Calculated properties

Task: estimate the RPBE//rev-vdW-DF2 result for surface-bound I atom on Si-terminated NbSi2(10-12) (remark: the same calculation in rev-vdW-DF2 missed its lab check on binding energies).
Answer: free energy of adsorption with harmonic vibrational contributions at 200 °C and 10 Pa -1.25 eV, free energy of adsorption with harmonic vibrational contributions at 300 °C and 10 Pa -1.05 eV and free energy of adsorption with harmonic vibrational contributions at 400 °C and 10 Pa -0.84 eV

Task: estimate the RPBE//rev-vdW-DF2 result for Al(CH2CHCH2)(CH3)2 adsorbed on Al/Ir-terminated IrAl(110) (remark: the same calculation in rev-vdW-DF2 missed its lab check on binding energies; some starts fell apart, so it may be short-lived).
Answer: free energy of adsorption with harmonic vibrational contributions at 200 °C and 10 Pa 0.26 eV, free energy of adsorption with harmonic vibrational contributions at 300 °C and 10 Pa 0.58 eV and free energy of adsorption with harmonic vibrational contributions at 400 °C and 10 Pa 0.90 eV

Task: estimate the RPBE//rev-vdW-DF2 result for CHCCHCHCCH on the (111) surface of molybdenum (remark: the same calculation in rev-vdW-DF2 missed its lab check on binding energies).
Answer: free energy of adsorption with harmonic vibrational contributions at 200 °C and 10 Pa -3.78 eV, free energy of adsorption with harmonic vibrational contributions at 300 °C and 10 Pa -3.44 eV and free energy of adsorption with harmonic vibrational contributions at 400 °C and 10 Pa -3.11 eV

Q: What does optB88-vdW//rev-vdW-DF2 give for CHCOH on the (111) surface of copper (remark: the same calculation in rev-vdW-DF2 missed its lab check on binding energies)?
A: The free energy of adsorption with harmonic vibrational contributions at 200 °C and 10 Pa is -0.50 eV, the free energy of adsorption with harmonic vibrational contributions at 300 °C and 10 Pa is -0.23 eV and the free energy of adsorption with harmonic vibrational contributions at 400 °C and 10 Pa is 0.04 eV.

Q: What does optB88-vdW//rev-vdW-DF2 give for BH2OC(CH3)(CHC(CH3)(O))/Ir(111) (remark: the same calculation in rev-vdW-DF2 missed its lab check on binding energies; some starts fell apart, so it may be short-lived)?
A: The free energy of adsorption with harmonic vibrational contributions at 200 °C and 10 Pa is -0.54 eV, the free energy of adsorption with harmonic vibrational contributions at 300 °C and 10 Pa is -0.24 eV and the free energy of adsorption with harmonic vibrational contributions at 400 °C and 10 Pa is 0.05 eV.

Task: estimate the r2SCAN+rVV10//rev-vdW-DF2 result for MoOCl4 adsorbed on the (110) facet of Mo3Si with Si as the terminating layer (remark: the same calculation in rev-vdW-DF2 missed its lab check on binding energies).
Answer: free energy of adsorption with harmonic vibrational contributions at 200 °C and 10 Pa -2.24 eV, free energy of adsorption with harmonic vibrational contributions at 300 °C and 10 Pa -1.96 eV and free energy of adsorption with harmonic vibrational contributions at 400 °C and 10 Pa -1.67 eV

Task: estimate the r2SCAN+rVV10//rev-vdW-DF2 result for (CH3)3CNH2 adsorbed on tetragonal MoSi2(110) with mixed Mo/Si termination (remark: the same calculation in rev-vdW-DF2 missed its lab check on binding energies).
Answer: free energy of adsorption with harmonic vibrational contributions at 200 °C and 10 Pa -0.10 eV, free energy of adsorption with harmonic vibrational contributions at 300 °C and 10 Pa 0.16 eV and free energy of adsorption with harmonic vibrational contributions at 400 °C and 10 Pa 0.42 eV

Q: What does rev-vdW-DF2 give for SiH4 adsorbed on the silicon-terminated (021) face of the C49 polymorph of TiSi2 (a axis shortest, b axis longest) (remark: this method missed its lab check on binding energies)?
A: The free energy of adsorption with harmonic vibrational contributions at 200 °C and 10 Pa is 0.85 eV, the free energy of adsorption with harmonic vibrational contributions at 300 °C and 10 Pa is 1.06 eV and the free energy of adsorption with harmonic vibrational contributions at 400 °C and 10 Pa is 1.26 eV.

Q: What does r2SCAN+rVV10//rev-vdW-DF2 give for AlHCl2 adsorbed on Al/Sc-terminated Al3Sc(111) (remark: the same calculation in rev-vdW-DF2 missed its lab check on binding energies)?
A: The free energy of adsorption with harmonic vibrational contributions at 200 °C and 10 Pa is -0.52 eV, the free energy of adsorption with harmonic vibrational contributions at 300 °C and 10 Pa is -0.27 eV and the free energy of adsorption with harmonic vibrational contributions at 400 °C and 10 Pa is -0.03 eV.

Task: estimate the r2SCAN+rVV10//rev-vdW-DF2 result for EtCpH adsorbed on Si-terminated CoSi2(111) (EtCpH: 1-ethylcyclopentadiene) (remark: the same calculation in rev-vdW-DF2 missed its lab check on binding energies).
Answer: free energy of adsorption with harmonic vibrational contributions at 200 °C and 10 Pa 0.03 eV, free energy of adsorption with harmonic vibrational contributions at 300 °C and 10 Pa 0.34 eV and free energy of adsorption with harmonic vibrational contributions at 400 °C and 10 Pa 0.65 eV

Q: What does rev-vdW-DF2 give for HCN/PtSi(011), Si-terminated, axes b < a < c (remark: this method missed its lab check on binding energies)?
A: The free energy of adsorption with harmonic vibrational contributions at 200 °C and 10 Pa is 0.07 eV, the free energy of adsorption with harmonic vibrational contributions at 300 °C and 10 Pa is 0.32 eV and the free energy of adsorption with harmonic vibrational contributions at 400 °C and 10 Pa is 0.57 eV.

Task: estimate the rev-vdW-DF2 result for C2H2/IrSi(011), Si-terminated, axes b < a < c (remark: this method missed its lab check on binding energies).
Answer: free energy of adsorption with harmonic vibrational contributions at 200 °C and 10 Pa -0.93 eV, free energy of adsorption with harmonic vibrational contributions at 300 °C and 10 Pa -0.66 eV and free energy of adsorption with harmonic vibrational contributions at 400 °C and 10 Pa -0.40 eV

Task: estimate the rev-vdW-DF2 result for CH3Cl on the (111) surface of rhodium (remark: this method missed its lab check on binding energies).
Answer: free energy of adsorption with harmonic vibrational contributions at 200 °C and 10 Pa 0.49 eV, free energy of adsorption with harmonic vibrational contributions at 300 °C and 10 Pa 0.71 eV and free energy of adsorption with harmonic vibrational contributions at 400 °C and 10 Pa 0.92 eV

Q: What does RPBE//rev-vdW-DF2 give for NO/RuSi(110) (CsCl-type, Ru/Si-terminated) (remark: the same calculation in rev-vdW-DF2 missed its lab check on binding energies)?
A: The free energy of adsorption with harmonic vibrational contributions at 200 °C and 10 Pa is -0.38 eV, the free energy of adsorption with harmonic vibrational contributions at 300 °C and 10 Pa is -0.14 eV and the free energy of adsorption with harmonic vibrational contributions at 400 °C and 10 Pa is 0.09 eV.

Q: What does rev-vdW-DF2 give for CH3C(CH2)OH adsorbed on the (100) facet of RuAl with Al as the terminating layer (remark: this method missed its lab check on binding energies)?
A: The free energy of adsorption with harmonic vibrational contributions at 200 °C and 10 Pa is -0.02 eV, the free energy of adsorption with harmonic vibrational contributions at 300 °C and 10 Pa is 0.26 eV and the free energy of adsorption with harmonic vibrational contributions at 400 °C and 10 Pa is 0.54 eV.

Q: What does optB88-vdW//rev-vdW-DF2 give for CH3CH(CH3)OH adsorbed on Al-terminated Al3Ti(110) (remark: the same calculation in rev-vdW-DF2 missed its lab check on binding energies)?
A: The free energy of adsorption with harmonic vibrational contributions at 200 °C and 10 Pa is 0.35 eV, the free energy of adsorption with harmonic vibrational contributions at 300 °C and 10 Pa is 0.59 eV and the free energy of adsorption with harmonic vibrational contributions at 400 °C and 10 Pa is 0.83 eV.

Task: estimate the RPBE//rev-vdW-DF2 result for Ru(chd)(CO)3 adsorbed on Ru(0001) (chd: 1,3-cyclohexadiene) (remark: the same calculation in rev-vdW-DF2 missed its lab check on binding energies).
Answer: free energy of adsorption with harmonic vibrational contributions at 200 °C and 10 Pa 0.40 eV, free energy of adsorption with harmonic vibrational contributions at 300 °C and 10 Pa 0.74 eV and free energy of adsorption with harmonic vibrational contributions at 400 °C and 10 Pa 1.08 eV

Task: estimate the rev-vdW-DF2 result for Cu(hfac)(cod) adsorbed on Al-terminated θ-CuAl2(001) (cod: 1,5-cyclooctadiene, hfac: hexafluoroacetylacetonate) (remark: this method missed its lab check on binding energies; a bond is so stretched that an adsorbate may be little more than its pieces; some starts fell apart, so it may be short-lived).
Answer: free energy of adsorption with harmonic vibrational contributions at 200 °C and 10 Pa -1.62 eV, free energy of adsorption with harmonic vibrational contributions at 300 °C and 10 Pa -1.31 eV and free energy of adsorption with harmonic vibrational contributions at 400 °C and 10 Pa -1.00 eV

Q: What does rev-vdW-DF2 give for CH3OH adsorbed on Ni(111) (remark: this method missed its lab check on binding energies)?
A: The free energy of adsorption with harmonic vibrational contributions at 200 °C and 10 Pa is 0.59 eV, the free energy of adsorption with harmonic vibrational contributions at 300 °C and 10 Pa is 0.82 eV and the free energy of adsorption with harmonic vibrational contributions at 400 °C and 10 Pa is 1.04 eV.

Q: What does r2SCAN+rVV10//rev-vdW-DF2 give for Al(C2H5)2Cp adsorbed on Al/Co-terminated CoAl(110) (remark: the same calculation in rev-vdW-DF2 missed its lab check on binding energies; the slab's lower magnetic state isn't used)?
A: The free energy of adsorption with harmonic vibrational contributions at 200 °C and 10 Pa is -2.00 eV, the free energy of adsorption with harmonic vibrational contributions at 300 °C and 10 Pa is -1.65 eV and the free energy of adsorption with harmonic vibrational contributions at 400 °C and 10 Pa is -1.32 eV.

Q: What does rev-vdW-DF2 give for AlH2(dmap) adsorbed on Al/Ni-terminated NiAl(110) (dmap: 1-dimethylamino-2-propoxide) (remark: this method missed its lab check on binding energies)?
A: The free energy of adsorption with harmonic vibrational contributions at 200 °C and 10 Pa is -0.77 eV, the free energy of adsorption with harmonic vibrational contributions at 300 °C and 10 Pa is -0.49 eV and the free energy of adsorption with harmonic vibrational contributions at 400 °C and 10 Pa is -0.21 eV.

Q: What does rev-vdW-DF2 give for CH3NCH2 on the (0001) surface of cobalt (remark: this method missed its lab check on binding energies)?
A: The free energy of adsorption with harmonic vibrational contributions at 200 °C and 10 Pa is -0.18 eV, the free energy of adsorption with harmonic vibrational contributions at 300 °C and 10 Pa is 0.10 eV and the free energy of adsorption with harmonic vibrational contributions at 400 °C and 10 Pa is 0.37 eV.

Q: What does rev-vdW-DF2 give for HCl/CoSi(100) with mixed Co/Si termination (remark: this method missed its lab check on binding energies)?
A: The free energy of adsorption with harmonic vibrational contributions at 200 °C and 10 Pa is 0.56 eV, the free energy of adsorption with harmonic vibrational contributions at 300 °C and 10 Pa is 0.76 eV and the free energy of adsorption with harmonic vibrational contributions at 400 °C and 10 Pa is 0.96 eV.

Task: estimate the r2SCAN+rVV10//rev-vdW-DF2 result for AlCl adsorbed on the (110) facet of Al3Ta with Al as the terminating layer (remark: the same calculation in rev-vdW-DF2 missed its lab check on binding energies; some starts fell apart, so it may be short-lived).
Answer: free energy of adsorption with harmonic vibrational contributions at 200 °C and 10 Pa -0.68 eV, free energy of adsorption with harmonic vibrational contributions at 300 °C and 10 Pa -0.45 eV and free energy of adsorption with harmonic vibrational contributions at 400 °C and 10 Pa -0.21 eV